film of largely disordered Ba3Pt on a-Al2O3, with 2 interfacial O atoms per nm² | r2SCAN (remark: a learned potential made the glass; this method failed its lab check) | effective work function (EWF) 3.069 eV
NbO(100) (Pm-3m) on a V3Sn(100) (Pm-3n) substrate | r²SCAN+rVV10 | ideal work of separation 4.21 J/m^2 | shortest distance across the interface 1.98 Å | contact potential difference Φ(NbO) − Φ(V3Sn) -0.46 eV
AgCoO2(0001) (P6_3/mmc)/MoSe2(0001) (P6_3/mmc) heterointerface | r²SCAN+rVV10 with HSE06 band edges | VBO (AgCoO2 − MoSe2) -0.18 eV | CBO (AgCoO2 − MoSe2) 1.22 eV
LaScO3/KTa0.25Sb0.75O3 on KSbO3(001) | a dielectric-dependent hybrid+SOC (remark: this method failed a lab check: barrier for electrons) | CBO (KTa0.25Sb0.75O3 − LaScO3) -3.800 eV
Cu2HgGeS4(001) (I-42m) on a GaAs(100) (F-43m) substrate | r²SCAN+rVV10 | ideal work of separation 1.21 J/m^2 | shortest distance across the interface 2.34 Å | interfacial dipole shift -0.46 eV
Al0.5625Ga0.4375N/Al0.4375Ga0.5625N on Al0.4375Ga0.5625N(0001) | HSE06+SOC | CBO (Al0.4375Ga0.5625N − Al0.5625Ga0.4375N) -0.172 eV | calculated energy gap of Al0.5625Ga0.4375N 4.419 eV | calculated energy gap of Al0.4375Ga0.5625N 4.179 eV
PdF4(110) (Fdd2)/ZrO2(101) (P4_2/nmc) heterointerface | r²SCAN+rVV10 with HSE06 band edges | VBO (PdF4 − ZrO2) -0.51 eV | CBO (PdF4 − ZrO2) -3.24 eV
Al in place of Si at the interface of MoSi2(110) on Si(111), 1.95×10¹⁴ per cm² | r2SCAN (remark: the contact is strongly strained; an idealized interface; this method failed its lab check) | impurity energy at the interface relative to the Si interior -1.09 eV | ΔE_seg (MoSi2 bulk → interface) -0.17 eV | relative solute energy in bulk MoSi2 (solute in bulk Si taken as zero) -0.92 eV